First-principles data

HCOO adsorbed on Ir(111), cell cross-section 1.03 nm^2
functional: rev-vdW-DF2
work function (5.8 per nm²): 3.83 eV
mean Bader charge per adsorbate (5.8 per nm²): -0.48 e
work function (6.8 per nm²): 3.64 eV
mean Bader charge per adsorbate (6.8 per nm²): -0.48 e
work function (7.8 per nm²): 3.46 eV
mean Bader charge per adsorbate (7.8 per nm²): -0.48 e

an adlayer of CH3 on Rh(111), 1.01 nm² cell
functional: rev-vdW-DF2
work function (7.0 per nm²): 4.25 eV
mean Bader charge per adsorbate (7.0 per nm²): -0.21 e
work function (7.9 per nm²): 4.34 eV
mean Bader charge per adsorbate (7.9 per nm²): -0.20 e
work function (8.9 per nm²): 4.54 eV
mean Bader charge per adsorbate (8.9 per nm²): -0.18 e

SiF on Si-terminated t-WSi<sub>2</sub>(112), cell cross-section 1.24 nm^2
functional: rev-vdW-DF2
remark: the surface itself rearranges; lies above a mixture of thinner and denser layers in rev-vdW-DF2
work function (3.2 per nm²): 5.42 eV
mean Bader charge per adsorbate (3.2 per nm²): -0.02 e

Na adatom on free-standing graphene with a hexavacancy (one six-membered ring missing) whose 6 rim atoms are replaced by O, landing site, 66 atoms in the sheet supercell
functional: r²SCAN+rVV10
work function (on the atom's side): 3.06 eV

adsorbed layer of (CH<sub>3</sub>)<sub>3</sub>CN on Al-terminated Al<sub>3</sub>Ta(110), cell cross-section 1.86 nm^2
functional: rev-vdW-DF2
remark: the surface itself rearranges; at best metastable in rev-vdW-DF2; lies above a mixture of thinner and denser layers in rev-vdW-DF2; may be far too high, as forms that rebuild the surface were set aside
work function (4.8 per nm²): 3.67 eV

metallic silver in No. 225, isolated [100] wire in vacuum, 0.57 nm in diameter,, 6 atoms/cell
functional: RPBE on rescaled r²SCAN geometries
remark: this method missed its lab check on elements' work functions; may not be converged in k-points
work function: 3.89 eV

scandium trialuminide in No. 221, self-supporting film (orientation (110), thickness 0.72 nm), 5 atomic layers, Al-terminated on both sides, ordered H adlayer of 4.2 atoms/nm² on the top surface
functional: PBEsol on rescaled r²SCAN geometries
remark: this method missed its lab check on elements' work functions
work function (mean of the top and bottom faces): 4.11 eV

one Hf atom on free-standing graphene with a six-atom hole (one ring) whose 6 rim atoms are replaced by O, where it lands, in a periodic sheet of 66 atoms
functional: r²SCAN+rVV10
work function (on the atom's side): 3.28 eV

layer of Me-amd* on Ru(0001), 1.59 nm² cell, Me-amd: N,N'-dimethylacetamidinate
functional: rev-vdW-DF2
remark: a forced packing, past saturation
work function (4.4 per nm²): 2.68 eV
mean Bader charge per adsorbate (4.4 per nm²): -0.47 e

NH<sub>3</sub> adsorbed on Mo(110), cell cross-section 1.12 nm^2
functional: rev-vdW-DF2
work function (0.9 per nm²): 4.13 eV
mean Bader charge per adsorbate (0.9 per nm²): 0.06 e
work function (3.6 per nm²): 2.84 eV
mean Bader charge per adsorbate (3.6 per nm²): -0.02 e
work function (5.3 per nm²): 2.52 eV
mean Bader charge per adsorbate (5.3 per nm²): -0.07 e

Ni(111) surface with a 2,4-pentanedionate adlayer, 0.85 nm² cell, acac: acetylacetonate
functional: rev-vdW-DF2
work function (1.2 per nm²): 4.29 eV
mean Bader charge per adsorbate (1.2 per nm²): -0.93 e
work function (2.4 per nm²): 4.07 eV
mean Bader charge per adsorbate (2.4 per nm²): -0.88 e
work function (3.5 per nm²): 3.17 eV
mean Bader charge per adsorbate (3.5 per nm²): -0.80 e

IrAl in No. 221, isolated [111] wire in vacuum, 0.81 nm in diameter,, 20 atoms per unit cell, composition Al<sub>10</sub>Ir<sub>10</sub>
functional: RPBE on rescaled r²SCAN geometries
remark: this method missed its lab check on elements' work functions
work function: 4.62 eV

Al(111) slab, initially bare, with F surface coverage of 3.6 atoms per square nanometre, 0.83 nm^2 surface supercell
functional: RPBE//r²SCAN+rVV10
remark: a rebuilt layer, which a real surface needn't reach; r2SCAN+rVV10 missed its lab check on level shifts
work function: 4.76 eV
change in work function from the unmodified surface: 0.74 eV

one Ni atom on free-standing graphene with a single C vacancy, at 4% biaxial tension, where it lands, in a periodic sheet of 71 atoms
functional: r²SCAN+rVV10
work function (on the atom's side): 4.38 eV

Cl-covered RuAl(110) at a coverage of 8.0 Cl atoms/nm², starting from the clean surface, 1.00 nm^2 surface supercell
functional: RPBE//r²SCAN+rVV10
remark: r2SCAN+rVV10 missed its lab check on level shifts; r2SCAN+rVV10's magnetism here may be an artefact
work function: 4.71 eV
change in work function from the unmodified surface: 0.13 eV

adlayer of tmeda on Co(0001), 1.33 nm² cell, tmeda: tetramethylethylenediamine
functional: rev-vdW-DF2
work function (3.0 per nm²): 2.82 eV
mean Bader charge per adsorbate (3.0 per nm²): -0.02 e

SiH<sub>3</sub> adsorbed on Pt(111), cell cross-section 1.29 nm^2
functional: rev-vdW-DF2
work function (3.1 per nm²): 5.63 eV
mean Bader charge per adsorbate (3.1 per nm²): 0.55 e

adlayer of Cp on Si/Ti-terminated C54-TiSi2(131) (axes a < b < c), cell cross-section 1.11 nm^2
functional: rev-vdW-DF2
work function (3.6 per nm²): 4.11 eV
mean Bader charge per adsorbate (3.6 per nm²): -0.53 e

single Mn atom on suspended graphene with one C vacancy and N substituted at all 3 rim sites, landing site, 71 atoms in the sheet supercell
functional: r²SCAN+rVV10
work function (on the atom's side): 3.90 eV

SiH adsorbate layer on the Si termination of hexagonal MoSi<sub>2</sub>(10-11), cell cross-section 1.07 nm^2
functional: rev-vdW-DF2
work function (13.1 per nm²): 4.21 eV
mean Bader charge per adsorbate (13.1 per nm²): -0.01 e
work function (14.1 per nm²): 4.24 eV
mean Bader charge per adsorbate (14.1 per nm²): -0.01 e

Hf grown pseudomorphically on the clean TaC(100) surface, 1-monolayer film
functional: r²SCAN+rVV10
work function: 4.07 eV
shortest distance from the first layer to substrate C: 2.19 Å
Bader charge per atom of the first layer: 0.52 e
magnitude of the top layer's Hirshfeld spin moment per atom: 0.74 μB
top layer's d-band centre relative to the Fermi level: 1.67 eV

adsorbed layer of SiCl on Si-terminated NbSi<sub>2</sub>(10-12), cell cross-section 1.53 nm^2
functional: rev-vdW-DF2
remark: the surface itself rearranges; at best metastable in rev-vdW-DF2
work function (11.1 per nm²): 5.35 eV
mean Bader charge per adsorbate (11.1 per nm²): -0.10 e

Mo grown pseudomorphically on W(100), 3 monolayers
functional: r²SCAN+rVV10
remark: the slab's magnetism may be an artefact
work function: 3.89 eV
shortest distance from the first layer to substrate W: 2.72 Å
Bader charge per atom of the first layer: 0.10 e
magnitude of the top layer's Hirshfeld spin moment per atom: 0.04 μB
top layer's d-band centre relative to the Fermi level: 0.09 eV

Ru adatom on substrate-free graphene with a 5/7-ring tilt grain boundary of misorientation 21.8°, landing site, 96 atoms in the sheet supercell
functional: r²SCAN+rVV10
work function (on the atom's side): 4.00 eV